| compound | symmetry | theory | result |
|---|---|---|---|
| B27-TiB | - | r2SCAN meta-GGA | colour CIELAB (L*) 74; colour CIELAB (a*) 1; colour CIELAB (b*) 1; colour CIELAB (C*) 1 |
| Cs2PbZnO4 | I-4 | r2SCAN shifted to the HSE06 gap | refractive index at long wavelengths 2.01; electronic permittivity 4.03; refractive index at 589 nm 2.17; birefringence at long wavelengths 0.048; birefringence at 589 nm 0.004; onset of direct absorption at 1 per μm 2.42 eV |
| SrCeVO4 | I4mm | r2SCAN+U | mean Bader basin volume (Sr) 15.9 Å³; mean Bader basin volume (Ce) 17.9 Å³; mean Bader basin volume (V) 7.5 Å³; mean Bader basin volume (O) 13.1 Å³ |
| Tl3YNp2Te6 | C2/m | HSE06 hybrid DFT | calculated band gap 0.99 eV |
| La3FeSn | Pm-3m | r2SCAN meta-GGA | interband ε2 (3 eV) 22; interband ε2 (5 eV) 6.9 |
| NbW2Se2S4 | R3m | r2SCAN+rVV10 | nearest neighbours (W–S) 2.43 Å; nearest neighbours (Nb–Se) 2.56 Å |
| Cu2MgSiSe4 | Pmn21 | r2SCAN meta-GGA | distance to the next valence band 0.11 eV |
| YPtSn | Pnma | r2SCAN meta-GGA | reflectance (450 nm) 40 %; reflectance (550 nm) 43 %; reflectance (633 nm) 46 %; reflectance (650 nm) 46 % |
| Ca6Rh5O15 | R32 | r2SCAN meta-GGA | electron effective mass 15.00 m_e |
| Sc2Mg5Zn | Amm2 | r2SCAN meta-GGA | formation energy -0.06 eV/atom |
| KCd2GaO4 | I-42m | r2SCAN meta-GGA | electrons per atom (filled shells, Ga 4p) 0.8; band centre from the valence band top (filled shells, Ga 4p) -2.83 eV; electrons per atom (filled shells, O 2p) 5.2; band centre from the valence band top (filled shells, O 2p) -1.70 eV |
| MgRhIn4 | I4/mcm | r2SCAN meta-GGA | interband ε2 (3 eV) 18; interband ε2 (5 eV) 5.3 |
| K3HTe | Pm-3m | r2SCAN+rVV10 shifted to the HSE06 gap | refractive index at long wavelengths 1.93; electronic permittivity 3.74; refractive index at 589 nm 2.03; Abbe number 13; onset of direct absorption at 1 per μm 4.11 eV; calculated onset above band gap 0.21 eV |
| Mg3HfPd12 | P4/mmm | r2SCAN meta-GGA | calculated band gap 0.00 eV |
| Sr2ZrWO6 | P-1 | r2SCAN+U | magnetic moment 0.00 μB/atom |
| Pd14CuAs | Amm2 | r2SCAN meta-GGA | quadrupole coupling size (As) 36.3 MHz; highest NQR line (As) 18.4 MHz |